Calculated properties

Ti4CSb2N in P-3m1 by PET-OMAD-S (machine-learned potential) => Hill-averaged shear modulus G$_{H}$ 74.29 GPa, E$_{Hill}$ 191.3 GPa, elastic modulus C$_{11}$ 229.2 GPa, elastic modulus C$_{12}$ 108.1 GPa, elastic modulus C$_{13}$ 105.5 GPa, elastic modulus C$_{33}$ 254.3 GPa
InCd$_{2}$NaSeS$_{3}$ in Cm by PET-MAD-S 1.6 (machine-learned potential) => Hill-averaged shear modulus G$_{H}$ 11.66 GPa, E$_{Hill}$ 32.24 GPa, frequency of the highest optical mode at Γ in the computed cell 311.8 cm⁻¹, E$_{mix}$ (ref. NaCd$_{2}$InS$_{4}$ and NaCd$_{2}$InSe$_{4}$, both I$\bar{4}$2m) 0.649 meV/atom, isotropic Poisson ratio (VRH) 0.382, longitudinal acoustic velocity (polycrystalline average) 3.825 km/s
Ba$_{2}$RbSbO in P4/mmm by PBEsol => Hill-averaged shear modulus G$_{H}$ 24.87 GPa, E$_{Hill}$ 61.56 GPa, elastic modulus C$_{11}$ 73.55 GPa, elastic modulus C$_{12}$ 31.42 GPa, elastic modulus C$_{13}$ 15.54 GPa, elastic modulus C$_{33}$ 80.54 GPa
KY2NbO6 in R3 by MACE-MPA-0 (machine-learned potential) => Hill-averaged shear modulus G$_{H}$ 44.75 GPa, E$_{Hill}$ 116.7 GPa, elastic modulus C$_{11}$ 183.9 GPa, elastic modulus C$_{12}$ 89.88 GPa, elastic modulus C$_{13}$ 54.40 GPa, elastic modulus C$_{33}$ 144.0 GPa
MgY4Ga3 in P4/mmm by PET-OMat-S (machine-learned potential) => Hill-averaged shear modulus G$_{H}$ 23.75 GPa, E$_{Hill}$ 62.52 GPa, elastic modulus C$_{11}$ 110.8 GPa, elastic modulus C$_{12}$ 7.75 GPa, elastic modulus C$_{13}$ 52.48 GPa, elastic modulus C$_{33}$ 63.63 GPa
V$_{2}$NiCo$_{3}$Si$_{6}$ in Fmm2 by PET-OMat-S (machine-learned potential) => Hill-averaged shear modulus G$_{H}$ 70.66 GPa, E$_{Hill}$ 185.2 GPa, frequency of the highest optical mode at Γ in the computed cell 400.7 cm⁻¹, E$_{mix}$ (ref. Co$_{2}$VSi$_{3}$ and Ni$_{2}$VSi$_{3}$, both P$\bar{4}$m2) -20.34 meV/atom, isotropic Poisson ratio (VRH) 0.310, longitudinal acoustic velocity (polycrystalline average) 6.952 km/s
PdCu4Sn in F-43m by PET-OMAD-S (machine-learned potential) => Hill-averaged shear modulus G$_{H}$ 32.57 GPa, E$_{Hill}$ 90.22 GPa, elastic modulus C$_{11}$ 164.4 GPa, elastic modulus C$_{12}$ 113.7 GPa, elastic modulus C$_{44}$ 38.51 GPa, isotropic Poisson ratio (VRH) 0.385
Ca2AuAs in R3m by MACE-MPA-0 (machine-learned potential) => Hill-averaged shear modulus G$_{H}$ 13.10 GPa, E$_{Hill}$ 34.89 GPa, elastic modulus C$_{11}$ 54.90 GPa, elastic modulus C$_{12}$ 27.74 GPa, elastic modulus C$_{13}$ 20.37 GPa, elastic modulus C$_{33}$ 64.36 GPa
Ti$_{3}$C$_{2}$Ta in P6$_{3}$/mmc by SevenNet-0 (machine-learned potential) => Hill-averaged shear modulus G$_{H}$ 58.12 GPa, E$_{Hill}$ 158.9 GPa, elastic modulus C$_{11}$ 337.6 GPa, elastic modulus C$_{12}$ 162.3 GPa, elastic modulus C$_{13}$ 132.0 GPa, elastic modulus C$_{33}$ 281.9 GPa
PbZr$_{3}$O$_{8}$ in C222 by SevenNet-l3i5 (machine-learned potential) => Hill-averaged shear modulus G$_{H}$ 31.22 GPa, E$_{Hill}$ 87.72 GPa, frequency of the highest optical mode at Γ in the computed cell 740.6 cm⁻¹, E$_{mix}$ (ref. PbO$_{2}$ and ZrO$_{2}$, both I41/amd) 16.43 meV/atom, isotropic Poisson ratio (VRH) 0.405, longitudinal acoustic velocity (polycrystalline average) 5.942 km/s
Ga$_{3}$AlSe$_{4}$Te$_{2}$ in Cm by PET-MAD-S 1.6+D3(BJ) (machine-learned potential) => Hill-averaged shear modulus G$_{H}$ 20.85 GPa, E$_{Hill}$ 51.41 GPa, isotropic Poisson ratio (VRH) 0.233, longitudinal acoustic velocity (polycrystalline average) 3.472 km/s, aggregate shear-wave velocity V$_{S}$ 2.048 km/s, Debye temperature derived from elastic moduli 225.3 K
SrCsH$_{2}$F in P4/mmm by PET-MAD-S 1.6+D3(BJ) (machine-learned potential) => Hill-averaged shear modulus G$_{H}$ 18.65 GPa, E$_{Hill}$ 45.35 GPa, elastic modulus C$_{11}$ 53.89 GPa, elastic modulus C$_{12}$ 3.51 GPa, elastic modulus C$_{13}$ 8.89 GPa, elastic modulus C$_{33}$ 101.6 GPa
NbSnGe$_{2}$ in Pmc2$_{1}$ by PET-OMat-S (machine-learned potential) => Hill-averaged shear modulus G$_{H}$ 35.82 GPa, E$_{Hill}$ 95.30 GPa, isotropic Poisson ratio (VRH) 0.330, longitudinal acoustic velocity (polycrystalline average) 4.370 km/s, aggregate shear-wave velocity V$_{S}$ 2.201 km/s, Debye temperature derived from elastic moduli 270.5 K
Nb$_{3}$C$_{2}$As in P6$_{3}$/mmc by PET-OMat-S (machine-learned potential) => Hill-averaged shear modulus G$_{H}$ 118.5 GPa, E$_{Hill}$ 301.2 GPa, elastic modulus C$_{11}$ 346.9 GPa, elastic modulus C$_{12}$ 121.1 GPa, elastic modulus C$_{13}$ 174.4 GPa, elastic modulus C$_{33}$ 349.3 GPa
TlIn$_{2}$RbSe$_{4}$ in P$\bar{6}$m2 by PET-MAD-S 1.6 (machine-learned potential) => Hill-averaged shear modulus G$_{H}$ 20.81 GPa, E$_{Hill}$ 53.48 GPa, elastic modulus C$_{11}$ 70.02 GPa, elastic modulus C$_{12}$ 31.94 GPa, elastic modulus C$_{13}$ 24.29 GPa, elastic modulus C$_{33}$ 71.69 GPa
TlHg$_{2}$AgSe$_{2}$S$_{2}$ in Cm by PBEsol => Hill-averaged shear modulus G$_{H}$ 13.21 GPa, E$_{Hill}$ 36.26 GPa, isotropic Poisson ratio (VRH) 0.372, longitudinal acoustic velocity (polycrystalline average) 2.992 km/s, aggregate shear-wave velocity V$_{S}$ 1.351 km/s, Debye temperature derived from elastic moduli 151.5 K